MgO with a hydroxylated (111) face carrying bridging OH at an areal density of 13.1 nm⁻², surface O atom (bonded to H, and to Si of the adsorbate; donating an H bond to O; 0.8 Å above the adsorbate-free surface's top heavy atom) beside intact adsorbed SiCl4, coverage 1.09 per nm² by r²SCAN+rVV10 (remark: a bond of the surface opens) => bond length d(O-H) 1.00 Å, distance from surface O to the bonded Si atom of the adsorbate 1.68 Å, H···O distance of the donated hydrogen bond 1.75 Å
gaseous GeBr, name: bromogermylidyne radical by ωB97M-V without VV10//ωB97X-D3(BJ) (remark: not checked against measurements) => static isotropic electronic polarizability α_iso 8.77 Å³
initially clean Cu(111) after adsorption of 4.6 Br atoms per nm², 0.66 nm² cell by r²SCAN+rVV10 => broken back-bond count per simulation cell 0.0
reaction MoH2Cp2* → MoHCp2* + H* on Si-terminated tetragonal MoSi2(112) by rev-vdW-DF2 (remark: this method missed its lab check) => barrier height from the adsorbed reactant to the transition state 0.37 eV, E_TS − E(gas-phase reactant) -0.97 eV
the gas-phase dissociative electron attachment e⁻ + SiFClI2 → SiClI2 + F⁻ by PBE0-D3(BJ)//ωB97X-D3(BJ) (remark: not checked against measurements) => 0 K thermochemical threshold energy 2.80 eV
structurally rearranged amorphous Si₃N₄ surface bearing NH₂ and NH groups, one impact of a neutral 25 eV Ar atom, incident along the normal, aimed at a point 0.1 Å from the highest Si atom, on a line that passes 0.60 Å from H 0.7 Å above the top and 0.66 Å from N at the top, slab at 0 K, depths below the host's highest atom, negative above it by r²SCAN molecular dynamics (remark: the total energy wasn't well conserved; one trajectory, not a mean; a learned potential made the glass) => projectile kinetic energy E_k at time 36.8 fs 6.47 eV, projectile kinetic energy E_k at time 50.7 fs 2.40 eV, projectile kinetic energy E_k at time 80.8 fs 0.79 eV, projectile kinetic energy E_k at time 108.7 fs 1.09 eV, projectile kinetic energy E_k at time 153.9 fs 1.73 eV, projectile kinetic energy E_k at time 174.7 fs 1.74 eV
alpha-Al₂O₃ in R3̄c, #167, Cd replacing Al, net spin 2 μB at charge +1 and 1 μB at charge 0 by HISS (remark: such values missed their lab check) => photoluminescence linewidth at 0 K for recombination of a conduction-band electron with the defect in charge state +1 0.58 eV
low-density amorphous InGaZnO₄ (5.53 g/cm³), 12 O atoms (those within 4 Å of the defect) at an O vacancy holding one H (charge +1; as H on metal; the missing O was bonded to 1 In, 1 Ga and 1 Zn; nearest metals Zn at 1.9 Å, In at 2.1 Å, Ga at 2.7 Å, Zn at 3.4 Å and Zn at 3.4 Å) by DFT (r2SCAN) (remark: not checked against measurements; a learned potential made the glass; includes a lasting rearrangement of the glass; without the cell's charged background, about 0.2 eV higher per unit of positive charge) => average initial-state O 1s core-level binding energy shift relative to the same atoms in the defect-free structure 0.07 eV